formula & space group & case & functional & remark & formation energy [eV] \\
\hline
ordered Sn$_{0.3125}$Ge$_{0.3125}$Si$_{0.375}$ & P1, #1 & neutral Sn antisite on the Ge site (Sn$_{\mathrm{Ge}}$) (site 1 of 5), 32-atom supercell, referenced to the pure elements & SCAN+rVV10 & doubtful: it includes the strain energy of another functional's geometry & 0.08 \\